Simulation summary

RuSbAs (P21/c) (temperature: 600, bands: hse06, carriers: electrons, doping: 19) was studied in AMSET without the carriers' screening of phonons (r²SCAN's bands fitted to HSE06's, with spin-orbit coupling), where its Seebeck coefficient with 10¹⁹ electrons per cm³ at 600 K by AMSET equals -400 μV/K, its peak power factor with electrons at 600 K by AMSET equals 33.1 μW/(cm K²), its peak power factor with electrons at 600 K by AMSET along the best axis equals 49.7 μW/(cm K²), its ratio of the best axis's peak power factor with electrons at 600 K by AMSET to the worst axis's at that doping equals 3.9 and its peak figure of merit with electrons at 600 K for an assumed lattice equals 1.08.

Tl2SiTe3 (P21/c) (temperature: 600, bands: hse06, carriers: electrons, doping: 19) was studied in AMSET without the carriers' screening of phonons (r²SCAN's bands fitted to HSE06's, with spin-orbit coupling), where its Seebeck coefficient with 10¹⁹ electrons per cm³ at 600 K by AMSET equals -378 μV/K, its peak power factor with electrons at 600 K by AMSET equals 7.2 μW/(cm K²), its peak power factor with electrons at 600 K by AMSET along the best axis equals 8.4 μW/(cm K²), its ratio of the best axis's peak power factor with electrons at 600 K by AMSET to the worst axis's at that doping equals 1.4 and its peak figure of merit with electrons at 600 K for an assumed lattice equals 0.35.

LiAg3Ni2O6 (C2/m) (temperature: 600, bands: hse06, carriers: electrons, doping: 19) was studied in AMSET without the carriers' screening of phonons (r²SCAN's bands fitted to HSE06's, with spin-orbit coupling), where its Seebeck coefficient with 10¹⁹ electrons per cm³ at 600 K by AMSET equals -377 μV/K, its peak power factor with electrons at 600 K by AMSET equals 28.8 μW/(cm K²), its peak power factor with electrons at 600 K by AMSET along the best axis equals 37.9 μW/(cm K²), its ratio of the best axis's peak power factor with electrons at 600 K by AMSET to the worst axis's at that doping equals 2.6 and its peak figure of merit with electrons at 600 K for an assumed lattice equals 1.01.

Tl3AlSi2Te6 (P-31c) (temperature: 600, bands: hse06, carriers: electrons, doping: 19) was studied in AMSET without the carriers' screening of phonons (r²SCAN's bands fitted to HSE06's, with spin-orbit coupling), where its Seebeck coefficient with 10¹⁹ electrons per cm³ at 600 K by AMSET equals -447 μV/K, its peak power factor with electrons at 600 K by AMSET equals 6.8 μW/(cm K²), its peak power factor with electrons at 600 K by AMSET along the best axis equals 8.7 μW/(cm K²), its ratio of the best axis's peak power factor with electrons at 600 K by AMSET to the worst axis's at that doping equals 2.8 and its peak figure of merit with electrons at 600 K for an assumed lattice equals 0.36.

Within AMSET without the carriers' screening of phonons (r²SCAN's bands fitted to HSE06's, with spin-orbit coupling), inverse perovskite Ba3SiO (temperature: 600, bands: hse06, carriers: electrons, doping: 19) is found to have a Seebeck coefficient with 10¹⁹ electrons per cm³ at 600 K by AMSET of -290 μV/K, a peak power factor with electrons at 600 K by AMSET of 7.9 μW/(cm K²), a peak power factor with electrons at 600 K by AMSET along the best axis of 11.3 μW/(cm K²), a ratio of the best axis's peak power factor with electrons at 600 K by AMSET to the worst axis's at that doping of 2.6 and a peak figure of merit with electrons at 600 K for an assumed lattice of 0.27.

BiInSe (Pnma) (temperature: 600, bands: hse06, carriers: electrons, doping: 19) was studied in AMSET without the carriers' screening of phonons (r²SCAN's bands fitted to HSE06's, with spin-orbit coupling), where its Seebeck coefficient with 10¹⁹ electrons per cm³ at 600 K by AMSET equals -201 μV/K, its peak power factor with electrons at 600 K by AMSET equals 13.2 μW/(cm K²), its peak power factor with electrons at 600 K by AMSET along the best axis equals 19.6 μW/(cm K²), its ratio of the best axis's peak power factor with electrons at 600 K by AMSET to the worst axis's at that doping equals 2.0 and its peak figure of merit with electrons at 600 K for an assumed lattice equals 0.58.

Within AMSET without the carriers' screening of phonons (r²SCAN's bands fitted to HSE06's, with spin-orbit coupling), Sb2TeSe2 (Pnma) (temperature: 600, bands: hse06, carriers: electrons, doping: 19) is found to have a Seebeck coefficient with 10¹⁹ electrons per cm³ at 600 K by AMSET of -395 μV/K, a peak power factor with electrons at 600 K by AMSET along the best axis of 22.9 μW/(cm K²), a ratio of the best axis's peak power factor with electrons at 600 K by AMSET to the worst axis's at that doping of 5.3 and a peak figure of merit with electrons at 600 K for an assumed lattice of 0.54.

Within AMSET without the carriers' screening of phonons (r²SCAN's bands fitted to HSE06's, with spin-orbit coupling), orthorhombic SiAs2 (Pbam) is found to have a Seebeck coefficient with 10¹⁹ electrons per cm³ at 600 K by AMSET of -377 μV/K and a rate at which polar phonons scatter electrons in the pure crystal at 600 K of 13.7 per ps.

Cd2SbAs (Pca21) was studied in AMSET without the carriers' screening of phonons (r²SCAN's bands fitted to HSE06's, with spin-orbit coupling), where its Seebeck coefficient with 10¹⁹ electrons per cm³ at 600 K by AMSET equals -339 μV/K, its rate at which polar phonons scatter electrons in the pure crystal at 600 K equals 49.5 per ps, its share of polar phonons in the pure crystal's scattering of electrons at 600 K equals 90 % and its conductivity with 10¹⁹ electrons per cm³ at 600 K by AMSET equals 191 S/cm.

Within AMSET without the carriers' screening of phonons (r²SCAN's bands fitted to HSE06's, with spin-orbit coupling), PbSnS2 (P21/c) (temperature: 600, bands: hse06, carriers: electrons, doping: 19) is found to have a Seebeck coefficient with 10¹⁹ electrons per cm³ at 600 K by AMSET of -347 μV/K, a peak power factor with electrons at 600 K by AMSET of 12.3 μW/(cm K²), a peak power factor with electrons at 600 K by AMSET along the best axis of 25.1 μW/(cm K²), a ratio of the best axis's peak power factor with electrons at 600 K by AMSET to the worst axis's at that doping of 6.1 and a peak figure of merit with electrons at 600 K for an assumed lattice of 0.52.

Within AMSET without the carriers' screening of phonons (r²SCAN's bands fitted to HSE06's, with spin-orbit coupling), BiCuS2 (Pnma) (temperature: 600, bands: hse06, carriers: electrons, doping: 19) is found to have a Seebeck coefficient with 10¹⁹ electrons per cm³ at 600 K by AMSET of -477 μV/K, a peak power factor with electrons at 600 K by AMSET of 24.4 μW/(cm K²), a peak power factor with electrons at 600 K by AMSET along the best axis of 55.3 μW/(cm K²), a ratio of the best axis's peak power factor with electrons at 600 K by AMSET to the worst axis's at that doping of 15.5 and a peak figure of merit with electrons at 600 K for an assumed lattice of 0.72.

Within AMSET without the carriers' screening of phonons (r²SCAN's bands fitted to HSE06's, with spin-orbit coupling), Zn2GeTe4 (I-4) (temperature: 600, bands: hse06, carriers: electrons, doping: 19) is found to have a Seebeck coefficient with 10¹⁹ electrons per cm³ at 600 K by AMSET of -314 μV/K, a peak power factor with electrons at 600 K by AMSET of 20.0 μW/(cm K²), a peak power factor with electrons at 600 K by AMSET along the best axis of 20.6 μW/(cm K²), a ratio of the best axis's peak power factor with electrons at 600 K by AMSET to the worst axis's at that doping of 1.1 and a peak figure of merit with electrons at 600 K for an assumed lattice of 0.69.

CsInSb4 (C2) (temperature: 600, bands: hse06, carriers: electrons, doping: 19) was studied in AMSET without the carriers' screening of phonons (r²SCAN's bands fitted to HSE06's, with spin-orbit coupling), where its Seebeck coefficient with 10¹⁹ electrons per cm³ at 600 K by AMSET equals -430 μV/K.

CaPb4Se5 (I4/m) (temperature: 600, bands: hse06, carriers: electrons, doping: 19) was studied in AMSET without the carriers' screening of phonons (r²SCAN's bands fitted to HSE06's, with spin-orbit coupling), where its Seebeck coefficient with 10¹⁹ electrons per cm³ at 600 K by AMSET equals -326 μV/K, its peak power factor with electrons at 600 K by AMSET equals 15.1 μW/(cm K²), its peak power factor with electrons at 600 K by AMSET along the best axis equals 24.3 μW/(cm K²), its ratio of the best axis's peak power factor with electrons at 600 K by AMSET to the worst axis's at that doping equals 2.3 and its peak figure of merit with electrons at 600 K for an assumed lattice equals 0.62.

CaZn2As2 (P-3m1) (temperature: 600, bands: hse06, carriers: electrons, doping: 19) was studied in AMSET without the carriers' screening of phonons (r²SCAN's bands fitted to HSE06's, with spin-orbit coupling), where its Seebeck coefficient with 10¹⁹ electrons per cm³ at 600 K by AMSET equals -387 μV/K, its peak power factor with electrons at 600 K by AMSET equals 36.6 μW/(cm K²), its peak power factor with electrons at 600 K by AMSET along the best axis equals 51.7 μW/(cm K²), its ratio of the best axis's peak power factor with electrons at 600 K by AMSET to the worst axis's at that doping equals 8.0 and its peak figure of merit with electrons at 600 K for an assumed lattice equals 1.14.

Hg2W3MoSe8 (P-3m1) (temperature: 600, bands: hse06, carriers: electrons, doping: 19) was studied in AMSET without the carriers' screening of phonons (r²SCAN's bands fitted to HSE06's, with spin-orbit coupling), where its Seebeck coefficient with 10¹⁹ electrons per cm³ at 600 K by AMSET equals -483 μV/K.

HgS (C2/c) (temperature: 600, bands: hse06, carriers: electrons, doping: 19) was studied in AMSET without the carriers' screening of phonons (r²SCAN's bands fitted to HSE06's, with spin-orbit coupling), where its Seebeck coefficient with 10¹⁹ electrons per cm³ at 600 K by AMSET equals -428 μV/K, its peak power factor with electrons at 600 K by AMSET equals 12.3 μW/(cm K²), its peak power factor with electrons at 600 K by AMSET along the best axis equals 20.1 μW/(cm K²), its ratio of the best axis's peak power factor with electrons at 600 K by AMSET to the worst axis's at that doping equals 6.1 and its peak figure of merit with electrons at 600 K for an assumed lattice equals 0.49.